Relaxed structures from a DFT study of As on Ga's site near the interface of Al2O3 on cation-terminated In0.5Ga0.5As(001)

They can include metastable forms and reference structures, such as a clean host or a free molecule. Learned potentials proposed many of the starting structures, and made any amorphous part.

A periodic cell (Al116As97Ga55H4In56O196), relaxed in HSE06:
524
Lattice="11.849 11.7451 0 -11.849 11.7451 0 0.4268 0.5867 31.418" pbc="T T T"
In -5.337 5.626 0.018
In -5.332 17.377 0.022
Ga -2.763 3.114 0.066
O -3.986 10.568 0.125
O 7.873 10.578 0.118
In -11.347 11.84 0.073
In 0.501 11.842 0.072
Ga -2.761 14.871 0.078
Ga 2.674 3.305 0.231
Ga 2.671 15.052 0.233
In -0.424 6.599 0.268
In -0.424 18.348 0.269
In -5.708 11.788 0.457
In 6.147 11.79 0.453
Ga -8.922 9.156 0.842
Ga 2.932 9.157 0.841
Ga -2.883 9.254 0.834
Ga 8.971 9.264 0.83
As 4.403 4.737 1.518
As 4.397 16.482 1.52
As -1.579 4.682 1.629
As -4.311 7.437 1.746
As -4.194 13.538 1.653
As 7.653 13.54 1.654
As -1.585 16.451 1.652
As -4.308 19.2 1.748
As 1.561 7.456 1.814
As -10.148 13.404 1.823
As 1.701 13.406 1.825
As 1.554 19.206 1.823
As -1.294 10.757 1.869
As 10.555 10.765 1.872
As -7.413 10.617 2.009
As 4.446 10.617 2.004
In 0.062 3.209 3.107
In -5.905 15.004 3.07
In 0.059 14.957 3.105
In 5.933 14.998 3.072
Ga -2.945 6.024 3.217
Ga 3.12 6.077 3.192
Ga -2.816 12.094 3.216
Ga 9.033 12.1 3.223
Ga -2.942 17.821 3.245
Ga 3.112 17.821 3.193
In -5.84 8.944 3.267
In 6.018 8.956 3.28
In 0.099 9.101 3.297
In 0.094 20.856 3.305
Ga -8.827 12.086 3.398
Ga 3.03 12.082 3.392
As 1.708 4.615 4.628
As -1.519 7.512 4.619
As -4.198 10.509 4.609
As 7.647 10.531 4.629
As 1.693 16.367 4.631
As -1.52 1.835 4.708
As -4.316 4.605 4.686
As -7.497 7.587 4.731
As 4.359 7.59 4.731
As -7.365 13.54 4.713
As 4.471 13.543 4.722
As -1.522 13.575 4.703
As -4.312 16.372 4.683
As -1.531 19.323 4.678
As -10.153 10.536 4.79
As 1.709 10.527 4.774
In 0.121 6.112 6.107
Ga -2.873 8.986 6.059
Ga 8.975 9.076 6.144
In -5.799 11.962 6.106
In 0.063 12.037 6.129
In 6.049 11.99 6.128
In 0.114 17.871 6.112
In 0.058 0.308 6.154
Ga -2.909 3.218 6.19
Ga 3.063 3.211 6.166
In -5.861 6.114 6.156
In 5.998 6.132 6.165
Ga -8.806 9.074 6.233
Ga 3.048 9.074 6.233
Ga -2.891 14.988 6.171
Ga 3.037 14.954 6.171
As -1.493 10.429 7.484
As 1.685 1.747 7.628
As -1.501 4.686 7.614
As 4.412 4.675 7.646
As -4.252 7.601 7.601
As 1.674 7.579 7.641
As 7.593 7.625 7.62
As -7.409 10.561 7.636
As 4.436 10.565 7.64
As 10.329 10.555 7.616
As -4.278 13.5 7.601
As 1.656 13.487 7.635
As 7.603 13.463 7.647
As -1.503 16.442 7.624
As 4.395 16.417 7.643
As 1.665 19.336 7.648
In 0.08 3.209 9.099
Ga 3.051 6.135 9.104
Ga -2.868 6.151 9.076
In -5.845 9.059 9.088
In 0.063 9.062 9.072
In 6.004 9.084 9.113
Ga -8.797 12.025 9.095
As -2.825 11.998 9.111
Ga 3.041 12.026 9.095
Ga 8.977 12.005 9.112
In -5.838 14.967 9.122
In 0.087 14.982 9.116
In 6.004 14.95 9.097
Ga -2.868 17.916 9.084
Ga 3.051 17.889 9.112
In 0.063 20.828 9.088
As -4.235 4.692 10.549
As -10.188 10.556 10.546
As 1.631 10.566 10.539
As 1.66 4.7 10.567
As -1.51 7.598 10.572
As 4.413 7.597 10.576
As -4.283 10.483 10.627
As 7.61 10.537 10.581
As -7.439 13.499 10.572
As 4.404 13.497 10.569
As 10.35 13.475 10.579
As -4.231 16.461 10.566
As 1.673 16.462 10.576
As 4.428 19.334 10.575
As -1.505 19.354 10.582
As -1.464 13.611 10.704
Ga -2.86 3.237 12.017
Ga 3.031 3.241 12.012
Ga 2.988 9.064 11.973
Ga 8.96 9.052 12.047
In -5.805 12.077 12.041
In 6.042 12.056 12.021
Ga 3.035 14.986 12.014
Ga 3.014 20.805 11.979
In -5.797 6.153 12.069
In 0.089 6.156 12.08
In 6.039 6.171 12.075
Ga -2.876 9.024 12.066
In 0.096 12.032 12.092
In 11.94 12.009 12.068
Ga -2.855 15.072 12.096
In 0.098 17.914 12.086
As -7.449 10.531 13.37
As 4.388 10.529 13.36
As 1.654 1.822 13.491
As -1.487 4.659 13.545
As 4.419 4.676 13.492
As -1.532 10.512 13.503
As 10.319 10.507 13.503
As -4.219 13.58 13.503
As 1.668 13.577 13.51
As 7.623 13.56 13.489
As 4.424 16.42 13.493
As -4.198 7.576 13.598
As 1.659 7.655 13.552
As -1.476 16.468 13.602
As -4.202 19.345 13.591
As 1.672 19.408 13.558
Ga -8.775 12.03 14.776
Ga 3.084 12.033 14.781
Ga 3.053 6.136 14.945
In -5.859 9.153 14.889
In 5.981 9.16 14.886
Ga -2.861 12.057 14.907
Ga 8.987 12.051 14.903
Ga 3.06 17.882 14.948
In -5.875 14.965 15.011
In 5.978 14.956 15.002
In 0.086 3.236 15.092
Ga -2.824 6.066 15.089
In -0.04 9.015 15.058
In 0.089 14.991 15.103
Ga -2.824 17.863 15.117
In -0.035 20.764 15.062
As -10.252 10.722 16.231
As 1.594 10.72 16.226
As -4.399 10.776 16.314
As 7.444 10.781 16.313
As -7.329 13.241 16.341
As 4.527 13.24 16.346
As 4.503 7.589 16.38
As 4.509 19.332 16.384
As 1.763 4.716 16.494
As -1.477 13.368 16.494
As 10.372 13.362 16.49
As -4.211 16.311 16.541
As 7.641 16.293 16.54
As 1.77 16.466 16.502
As -1.451 7.457 16.681
As -1.447 19.231 16.706
Ga 2.898 9.07 17.416
Ga 2.904 20.816 17.418
Ga -3.088 9.121 17.499
Ga 8.758 9.138 17.508
Ga -8.77 14.669 17.641
Ga 3.082 14.669 17.642
In -5.432 6.459 17.801
In 6.411 6.47 17.805
In 0.414 0.522 18.018
In 0.416 12.267 18.016
Ga -2.979 14.588 18.015
Ga 8.874 14.58 18.016
O 1.537 8.012 18.167
O 1.541 19.761 18.169
In 0.498 6.205 18.309
In -5.75 12.153 18.288
In 6.099 12.155 18.293
In 0.504 17.953 18.314
O -4.462 8.171 18.394
O 7.383 8.18 18.398
O 1.629 2.14 18.592
O 1.63 13.885 18.592
O 7.86 13.249 18.937
O -3.991 13.252 18.933
H -2.205 3.724 19.034
O -7.501 15.09 18.955
O 4.349 15.09 18.956
H -2.209 15.475 19.035
O -9.005 10.031 19.098
O 2.84 10.029 19.096
O -3.077 10.167 19.122
O 8.766 10.177 19.131
O 3.393 6.029 19.523
O 3.391 17.774 19.523
Al 1.382 8.996 19.6
O -7.481 12.459 19.604
O 4.361 12.459 19.605
Al 1.384 20.746 19.601
O -6.091 10.269 19.678
O 5.753 10.271 19.682
O 0.744 4.639 19.766
Al 4.599 4.848 19.8
Al -4.605 9.306 19.761
Al 7.24 9.312 19.767
O 0.744 16.383 19.769
Al 4.598 16.593 19.801
O -5.764 17.591 19.792
O 6.086 17.587 19.79
O -0.31 9.356 19.855
O -0.183 11.782 19.934
O 11.666 11.784 19.938
O -0.309 21.103 19.857
Al 1.18 2.974 20.078
Al -1.632 10.647 20.129
Al 10.217 10.65 20.134
Al -7.777 10.802 20.15
Al 4.067 10.802 20.149
Al 1.18 14.718 20.079
O -0.034 6.97 20.469
O -0.032 18.715 20.47
Al -7.442 14.005 20.582
Al 4.406 14.004 20.583
O -0.35 2.513 20.827
Al -3.804 13.232 20.754
Al 8.045 13.231 20.757
O -0.35 14.256 20.828
O -5.541 13.964 20.905
O 6.306 13.961 20.906
Al 3.127 6.82 21.005
O 2.3 8.329 20.955
Al 3.127 18.566 21.005
O 2.302 20.076 20.954
O 2.63 2.944 21.093
O -2.244 12.242 21.116
O 9.606 12.244 21.12
O 2.63 14.689 21.094
Al 0.486 5.526 21.25
O -4.624 8.216 21.195
O 7.223 8.219 21.198
Al -0.807 8.351 21.341
Al 0.487 17.271 21.252
Al -0.805 20.096 21.342
Al -5.619 6.719 21.359
Al 6.229 6.721 21.361
O -2.228 9.542 21.406
O -7.063 15.777 21.383
O 4.786 15.777 21.384
O -2.226 21.288 21.41
O -3.245 14.85 21.504
O 8.602 14.85 21.504
Al -0.392 12.594 21.622
Al 11.456 12.598 21.626
O -8.622 10.633 21.801
O 3.223 10.632 21.801
Al -1.519 3.292 21.947
O -4.467 11.943 21.926
O 7.382 11.941 21.926
Al -1.518 15.037 21.948
Al -5.103 15.441 21.914
Al 6.744 15.44 21.914
O 2.15 5.67 21.996
O 4.584 6.934 21.988
O 2.151 17.415 21.997
O 4.585 18.678 21.985
O -0.859 4.918 22.236
O -7.506 12.952 22.174
O 4.342 12.95 22.175
O -0.858 16.662 22.237
Al 3.099 4.092 22.438
O -10.567 12.679 22.385
O 1.281 12.678 22.384
Al 3.099 15.837 22.439
O -4.884 17.191 22.356
O 6.964 17.191 22.356
O -1.919 7.398 22.469
Al -3.32 8.557 22.491
O 0.375 9.05 22.527
Al 2.191 9.259 22.471
O -1.918 19.143 22.47
Al -3.32 20.301 22.492
O 0.377 20.795 22.528
Al 2.194 21.005 22.471
Al -5.826 12.847 22.612
Al 6.022 12.844 22.611
Al -2.829 11.498 22.802
Al 9.02 11.496 22.803
Al -8.941 12.121 22.815
Al 2.905 12.12 22.816
O -0.945 11.44 23.011
O 10.906 11.439 23.014
O -0.806 2.328 23.256
O -0.807 14.075 23.259
O -5.284 14.446 23.359
O 6.562 14.444 23.359
Al -1.539 6.039 23.493
Al -1.537 17.784 23.493
O 1.639 3.752 23.609
O 2.918 8.106 23.63
O 1.639 15.497 23.609
O 2.921 19.851 23.628
O 4.188 4.763 23.697
O -3.263 9.967 23.659
O 8.585 9.965 23.661
O 4.188 16.507 23.697
Al 1.069 2.067 23.786
Al 3.84 6.567 23.802
O -4.211 7.694 23.831
O 7.637 7.692 23.831
Al -0.008 10.226 23.81
Al 1.066 13.812 23.786
Al 3.842 18.312 23.801
Al -0.006 21.971 23.811
Al -4.542 5.994 24.043
O -2.965 12.905 23.955
O 8.884 12.905 23.953
Al -4.536 17.737 24.042
O 1.823 10.331 24.064
O 1.825 22.077 24.064
O -2.867 5.186 24.245
O -2.865 16.929 24.245
O -0.065 6.364 24.441
O -5.638 12.213 24.379
O 6.211 12.21 24.378
O -9.019 13.034 24.357
O 2.828 13.033 24.358
O -0.064 18.11 24.441
Al -4.47 13.521 24.593
Al 7.378 13.519 24.591
Al 1.215 5.113 24.725
O 5.309 6.817 24.737
Al 1.216 16.859 24.724
O 5.313 18.564 24.732
Al -1.507 13.437 24.913
Al 10.342 13.435 24.911
Al -3.639 8.947 25.089
Al 8.208 8.946 25.09
Al 2.431 8.979 25.09
Al 2.433 20.723 25.088
O 0.272 1.464 25.233
O 2.66 5.946 25.249
O -0.792 9.563 25.234
O 0.271 13.208 25.235
Al -6.782 16.415 25.242
Al 5.067 16.408 25.241
O -5.021 16.539 25.244
O 6.826 16.538 25.243
O 2.66 17.693 25.246
O -0.792 21.307 25.233
O -5.461 9.556 25.396
O 6.387 9.554 25.397
O -2.341 7.572 25.548
O -2.342 19.316 25.549
Al -3.287 4.149 25.716
Al -0.416 7.774 25.702
Al -3.285 15.894 25.718
Al -0.416 19.52 25.702
O -1.582 3.368 25.794
O -1.582 15.114 25.796
Al -6.42 8.168 25.889
Al 5.427 8.168 25.894
Al -5.731 11.238 25.861
Al 6.117 11.237 25.861
Al -8.122 13.221 25.88
Al 3.724 13.219 25.881
O 7.87 14.269 26.047
O -7.201 14.789 25.965
O 4.647 14.786 25.965
O -3.979 14.269 26.051
O 1.276 8.317 26.208
O 3.757 8.765 26.208
O 1.277 20.062 26.207
O 3.759 20.508 26.206
O 1.062 4.314 26.308
O -2.067 12.255 26.29
O 9.783 12.255 26.287
O 1.062 16.061 26.307
O -7.233 11.827 26.542
O 4.616 11.827 26.543
O -3.222 9.708 26.682
O 8.627 9.707 26.682
Al -1.53 10.514 26.691
Al 10.318 10.513 26.689
Al 0.774 1.055 26.833
Al 0.771 12.802 26.837
O 4.554 5.37 26.902
O 4.552 17.116 26.898
Al 2.645 5.114 27.013
Al -2.447 6.66 27.05
Al 2.645 16.86 27.011
Al -0.396 3.668 27.093
O -0.684 6.573 27.05
O -5.253 7.481 27.08
O 6.597 7.479 27.082
O 0.279 11.185 27.058
O -9.423 13.238 27.118
O 2.424 13.239 27.12
Al -0.396 15.416 27.094
O -0.683 18.32 27.051
Al -2.446 18.406 27.051
O 0.28 22.929 27.055
O -4.865 12.062 27.216
O 6.984 12.062 27.214
O -3.116 5.061 27.252
O -3.113 16.805 27.255
Al -3.359 13.046 27.379
Al 8.49 13.048 27.377
Al 2.631 8.1 27.587
Al 2.633 19.845 27.585
Al -6.976 15.423 27.731
Al 4.87 15.424 27.731
O -0.264 2.07 27.872
O -0.265 13.819 27.875
O 1.948 6.46 27.978
Al -4.187 8.848 28.023
Al 7.662 8.848 28.023
O 1.948 18.206 27.976
Al 5.619 6.343 28.123
Al 5.617 18.09 28.12
O 3.124 3.819 28.203
O -0.994 9.461 28.203
O 3.122 15.566 28.202
O -0.993 21.203 28.2
Al 0.289 6.209 28.442
O 4.193 7.571 28.397
O -5.754 9.71 28.444
O 6.095 9.708 28.442
Al -6.405 12.133 28.352
Al 5.444 12.136 28.351
Al 0.29 17.956 28.443
O 4.193 19.316 28.397
O -2.96 7.476 28.459
O -6.915 13.856 28.47
O 4.933 13.858 28.471
O -3.082 14.435 28.527
O 8.752 14.435 28.524
O -5.575 16.377 28.475
O 6.268 16.38 28.473
O -2.959 19.221 28.461
Al 0.401 10.413 28.605
Al 0.405 22.152 28.599
O -0.072 4.498 28.685
O 1.996 9.534 28.675
Al -3.837 15.985 28.719
Al 8.005 15.986 28.715
O -0.071 16.246 28.685
O 1.999 21.277 28.672
O -2.585 12.084 28.846
O 9.269 12.084 28.84
Al -8.743 13.708 28.752
Al 3.104 13.71 28.753
O -8.106 11.911 29.138
O 3.743 11.913 29.138
Al -1.219 13.125 29.239
Al 10.643 13.111 29.237
Al -1.83 8.481 29.446
Al -6.627 8.568 29.42
Al 5.222 8.568 29.419
Al -1.83 20.228 29.446
O -3.372 9.522 29.495
O 8.478 9.524 29.493
O -5.655 7.112 29.749
O -0.377 7.194 29.673
Al -8.79 10.48 29.749
Al 3.059 10.482 29.749
O -0.05 11.758 29.722
O -0.376 18.941 29.674
O -0.043 23.494 29.72
O 6.195 7.113 29.751
Al -3.761 11.17 29.778
Al 8.091 11.173 29.772
O -5.315 12.04 29.834
O 6.536 12.041 29.83
O 1.74 2.126 29.911
O 1.74 13.876 29.913
Al 0.655 3.528 30.015
Al 0.655 15.278 30.017
O -3.537 4.752 30.438
O -3.533 16.501 30.442
O -0.945 2.664 30.549
O -7.646 9.381 30.573
O 4.205 9.383 30.57
O -0.947 14.42 30.556
H -7.7 14.991 30.683
H 4.146 14.994 30.684
O 1.502 4.635 31.068
O 1.499 16.384 31.071
O -1.397 8.784 31.178
O -9.681 10.774 31.233
O 2.171 10.777 31.235
O -1.395 20.534 31.176
